Fe4IrPd3 (space group P4/mmm) was studied in PET-OMat-S (machine-learned potential), where its formation energy equals -0.05 eV per atom.

CaCoFeGe2 (space group I-4m2) was studied in DFT (PBEsol), where its formation energy equals -0.45 eV per atom.

Within DFT (PBEsol), triclinic MgCdGe<sub>2</sub>As<sub>4</sub> (space group #1) is found to have a formation energy of -0.14 eV per atom.

Within HSE06 hybrid DFT, hexagonal Na<sub>2</sub>TaVS<sub>4</sub> (space group #174) is found to have a formation energy of -1.24 eV per atom.

orthorhombic In<sub>4</sub>AlP<sub>3</sub>Sb<sub>2</sub> (space group #44) was studied in SG4 (remark: doubtful: it includes the strain energy of another functional's geometry), where its formation energy equals -0.09 eV per atom.

Within DFT (PBEsol), monoclinic In<sub>3</sub>TiSn<sub>2</sub>O<sub>6</sub> (space group #15) is found to have a formation energy of -1.41 eV per atom.

orthorhombic zinc metagermanate (space group #38) was studied in SOGGA, where its formation energy equals -1.56 eV per atom.

orthorhombic Mg<sub>3</sub>Be<sub>2</sub>Se<sub>2</sub>Te<sub>3</sub> (space group #44) was studied in MACE-MPA-0 (machine-learned potential), where its formation energy equals -0.73 eV per atom.

tetragonal Ba<sub>5</sub>Bi<sub>2</sub>OSe (space group #123) was studied in r2SCAN meta-GGA, where its formation energy equals -1.82 eV per atom.

monoclinic PbHgS<sub>2</sub> (space group #11) was studied in HSE06 hybrid DFT (remark: doubtful: it includes the strain energy of another functional's geometry), where its formation energy equals -0.25 eV per atom.

Within MACE-MPA-0 (machine-learned potential), orthorhombic Co<sub>7</sub>Pd (space group #44) is found to have a formation energy of 0.05 eV per atom.

Within MACE-MPA-0 (machine-learned potential), orthorhombic CdPtSi (space group #62) (remark: doubtful: it relaxed to a cell whose proportions differ from the given one's by over 8%) is found to have a formation energy of -0.40 eV per atom.

Within r²SCAN+D3(BJ)-ATM, Zr5Al2B3 (space group R-3m) is found to have a formation energy of -0.41 eV per atom.

Within DFT-LDA, orthorhombic BaCu<sub>2</sub>O<sub>3</sub> (space group #65) (remark: doubtful: it includes the strain energy of another functional's geometry) is found to have a formation energy of -1.56 eV per atom.

KTlCdSnSe4 (space group I222) was studied in DFT-LDA (remark: doubtful: it includes the strain energy of another functional's geometry), where its formation energy equals -0.59 eV per atom.

monoclinic MoIrNi (space group #11) was studied in MACE-MPA-0 (machine-learned potential), where its formation energy equals -0.20 eV per atom.

SrCaHf2O6 (space group Pmn21) was studied in r2SCAN meta-GGA (remark: doubtful), where its formation energy equals -3.74 eV per atom.

Within HSE06 hybrid DFT, tetragonal CeGd<sub>2</sub>In<sub>3</sub> (space group #123) (remark: doubtful: it includes the strain energy of another functional's geometry) is found to have a formation energy of -0.62 eV per atom.

Within rSCAN, rhombohedral CrHfCN (space group #160) (remark: not the ground state; doubtful: it includes the strain energy of another functional's geometry) is found to have a formation energy of -0.99 eV per atom.

orthorhombic Zn<sub>5</sub>HgSiO<sub>8</sub> (space group #71) was studied in SevenNet-0 (machine-learned potential), where its formation energy equals -1.39 eV per atom.

Within r2SCAN meta-GGA, MoRuAl (space group P-6m2) is found to have a formation energy of -0.16 eV per atom.

TaNi6Ga (space group P4/mmm) was studied in HSE06 hybrid DFT (remark: doubtful: it includes the strain energy of another functional's geometry), where its formation energy equals -0.32 eV per atom.

monoclinic NaLaZr<sub>2</sub>O<sub>6</sub> (space group #15) was studied in HSE06 hybrid DFT, where its formation energy equals -3.25 eV per atom.

tetragonal HfW<sub>2</sub>CrN<sub>2</sub> (space group #99) was studied in MACE-MPA-0 (machine-learned potential), where its formation energy equals -0.66 eV per atom.

Within SevenNet-l3i5 (machine-learned potential), cubic IrAu<sub>7</sub> (space group #225) is found to have a formation energy of 0.19 eV per atom.

Within r2SCAN meta-GGA, monoclinic Sc<sub>6</sub>HfZrO<sub>2</sub> (space group #8) is found to have a formation energy of -1.27 eV per atom.

triclinic Mg<sub>2</sub>Cd<sub>4</sub>Se<sub>5</sub>S (space group #1) was studied in r2SCAN meta-GGA, where its formation energy equals -1.01 eV per atom.

Within r²SCAN+rVV10, rhombohedral Zr<sub>4</sub>NbN<sub>5</sub> (space group #166) (remark: doubtful: it includes the strain energy of another functional's geometry) is found to have a formation energy of -1.88 eV per atom.

orthorhombic Li<sub>3</sub>VSe<sub>4</sub> (space group #44) was studied in DFT (PBEsol), where its formation energy equals -0.76 eV per atom.

Within r2SCAN meta-GGA, rhombohedral Ca<sub>3</sub>SiN<sub>3</sub> (space group #148) is found to have a formation energy of -1.28 eV per atom.

Within DFT (PBEsol), orthorhombic NbRuCoAl (space group #47) is found to have a formation energy of -0.41 eV per atom.

Mn2FeInN (space group P4/mmm) was studied in SevenNet-l3i5 (machine-learned potential), where its formation energy equals -0.18 eV per atom.